Simulation summary

optPBE-vdW gives Pd2PtAl5 (#139) a mean density of states in a window of roughly ±0.2 eV centred on EF of 0.234 states/eV per atom, a VRH shear modulus G of 48.15 GPa, a polycrystalline Young's modulus (Hill) of 128.3 GPa, an elastic constant C11 of 200.9 GPa, an elastic constant C12 of 101.4 GPa and an elastic constant C13 of 102.9 GPa.
HSE predicts that Fe2VScC (#123) (remark: doubtful: a missing or small moment may come from starting with too little spin, or none) has a mean density of states in a window of roughly ±0.2 eV centred on EF of 0.546 states/eV per atom.
vdW-DF3-opt2 gives Cu5AgP (#123) a mean density of states in a window of roughly ±0.2 eV centred on EF of 0.338 states/eV per atom.
vdW-DF3-opt1 gives Ti5WRu4 (P4/mmm) (at 4 GPa) a mean density of states in a window of roughly ±0.2 eV centred on EF of 0.482 states/eV per atom.
SCAN gives AlWZr2 (#123) a mean density of states in a window of roughly ±0.2 eV centred on EF of 0.529 states/eV per atom and an average electron speed at the Fermi level of 4.569 10⁵ m/s.
vdW-DF2 predicts that Ge3SiC6 (#160) has a mean density of states in a window of roughly ±0.2 eV centred on EF of 0.141 states/eV per atom.
r2SCAN+D3(BJ)-ATM gives Ti5Ir (Cmmm) a mean density of states in a window of roughly ±0.2 eV centred on EF of 1.457 states/eV per atom and an E − E(C2/m) of 10.37 meV/atom.
r²SCAN predicts that Zr2Al2Se3S3 (#6) has a mean density of states in a window of roughly ±0.2 eV centred on EF of 0.370 states/eV per atom, a VRH shear modulus G of 35.95 GPa, a polycrystalline Young's modulus (Hill) of 86.14 GPa, a Voigt-Reuss-Hill Poisson ratio ν_VRH of 0.198, a polycrystalline P-wave velocity of 4.640 km s⁻¹ and a vt (polycrystal) of 2.847 km s⁻¹.
HSE06+D3(BJ) gives Ti3SSe3Te2 (P3m1) a mean density of states in a window of roughly ±0.2 eV centred on EF of 0.206 states/eV per atom.
BEEF-vdW predicts that Y3Pt2Au3 (P-62m) has a mean density of states in a window of roughly ±0.2 eV centred on EF of 0.657 states/eV per atom.
r²SCAN predicts that GaCoRuTa (#216) (+2% biaxial strain in the (111) plane, other dimensions held) has a mean density of states in a window of roughly ±0.2 eV centred on EF of 0.339 states/eV per atom, an average electron speed at the Fermi level of 3.835 10⁵ m/s, a spin polarization near the Fermi level of 95.07 %, a highest spin magnetic moment among all atomic sites of 1.214 Bohr magnetons, an atomic orbital magnetic moment (most magnetic element) of 0.049 Bohr magnetons and an energy relative to the unstrained structure of 17.67 meV/atom.
HSEsol+SOC predicts that Ta5Sc (#65) (at 1 GPa) has a mean density of states in a window of roughly ±0.2 eV centred on EF of 0.965 states/eV per atom.
SOGGA predicts that Bi2PrZn3 (#164) (+1.2% biaxial strain in the (0001) plane) has a mean density of states in a window of roughly ±0.2 eV centred on EF of 1.571 states/eV per atom, a spin polarization near the Fermi level of 79.34 % and a highest spin magnetic moment among all atomic sites of 2.113 Bohr magnetons.
WC gives InHgPdPt (#47) a mean density of states in a window of roughly ±0.2 eV centred on EF of 0.450 states/eV per atom and an average electron speed at the Fermi level of 6.584 10⁵ m/s.
optB88-vdW gives Mn4GaAl (Cmmm) a mean density of states in a window of roughly ±0.2 eV centred on EF of 1.016 states/eV per atom.
PBEsol+SOC gives Fe3GaAl2 (P4/mmm) (remark: doubtful) a mean density of states in a window of roughly ±0.2 eV centred on EF of 1.073 states/eV per atom.
r2SCAN+SOC gives GaPt3Y4 (#25) (-2% biaxial strain in the (001) plane) a mean density of states in a window of roughly ±0.2 eV centred on EF of 0.678 states/eV per atom.
optPBE-vdW predicts that CuAu3 (#59) (+1.6% biaxial strain in the (001) plane) has a mean density of states in a window of roughly ±0.2 eV centred on EF of 0.314 states/eV per atom.
r²SCAN gives Ti2NbTe4 (C2/m) (+1.5% biaxial strain in the (001) plane) a mean density of states in a window of roughly ±0.2 eV centred on EF of 0.642 states/eV per atom, a spin polarization near the Fermi level of 30.48 % and a highest spin magnetic moment among all atomic sites of 0.704 Bohr magnetons.
PBEsol+SOC gives Mo4WTa5 (#123) a mean density of states in a window of roughly ±0.2 eV centred on EF of 0.679 states/eV per atom.
AM05 predicts that Ni5Al4Ru (#156) (on the lattice of RuCo4Ni5) has a mean density of states in a window of roughly ±0.2 eV centred on EF of 0.998 states/eV per atom, a spin polarization near the Fermi level of -40.64 % and a highest spin magnetic moment among all atomic sites of 0.557 Bohr magnetons.
GGA-PBEsol gives ZrNbSi2Bi2 (#99) (+2.4% uniaxial strain along [001], other dimensions held) (remark: doubtful) a mean density of states in a window of roughly ±0.2 eV centred on EF of 0.299 states/eV per atom.
GGA-PBEsol predicts that TiTaNb3 (Fmm2) has a mean density of states in a window of roughly ±0.2 eV centred on EF of 1.593 states/eV per atom.
GGA-PBEsol predicts that ZnCu2CdSc4 (#166) (-0.75% biaxial strain in the (0001) plane) has a mean density of states in a window of roughly ±0.2 eV centred on EF of 0.882 states/eV per atom, an energy relative to the unstrained structure of 1.160 meV/atom and a mean in-plane stress (negative in compression) of -1.395 GPa.
GGA-PBEsol predicts that AuNi2 (#164) has a mean density of states in a window of roughly ±0.2 eV centred on EF of 1.504 states/eV per atom, an average electron speed at the Fermi level of 2.288 10⁵ m/s, a spin polarization near the Fermi level of -75.10 %, a VRH shear modulus G of 61.82 GPa, a polycrystalline Young's modulus (Hill) of 167.8 GPa and an elastic constant C11 of 295.4 GPa.
vdW-DF-cx gives Zn3Rh2Y (#191) a mean density of states in a window of roughly ±0.2 eV centred on EF of 0.614 states/eV per atom.
GGA-PBEsol predicts that AgPd2Sb (#123) has a mean density of states in a window of roughly ±0.2 eV centred on EF of 0.459 states/eV per atom, an average electron speed at the Fermi level of 6.391 10⁵ m/s, a VRH shear modulus G of 22.80 GPa, a polycrystalline Young's modulus (Hill) of 64.88 GPa, an elastic constant C11 of 214.1 GPa and an elastic constant C12 of 65.85 GPa.
HSEsol predicts that CoLi3C4 (#71) has a mean density of states in a window of roughly ±0.2 eV centred on EF of 0.046 states/eV per atom, a spin polarization near the Fermi level of -1.99 % and a highest spin magnetic moment among all atomic sites of 0.472 Bohr magnetons.
r²SCAN gives Bi2Ga7 (#162) a mean density of states in a window of roughly ±0.2 eV centred on EF of 0.444 states/eV per atom.
HISS gives CoTa7 (#229) (on the lattice of V7Co) a mean density of states in a window of roughly ±0.2 eV centred on EF of 0.489 states/eV per atom, a spin polarization near the Fermi level of 12.57 % and a highest spin magnetic moment among all atomic sites of 1.319 Bohr magnetons.
OFR2 predicts that BiSnCaBaO6 (#216) (at 12 GPa) has a mean density of states in a window of roughly ±0.2 eV centred on EF of 0.100 states/eV per atom.
GGA-PBEsol gives SrCo3O4 (P4/mmm) a mean density of states in a window of roughly ±0.2 eV centred on EF of 1.249 states/eV per atom and a highest spin magnetic moment among all atomic sites of 1.661 Bohr magnetons.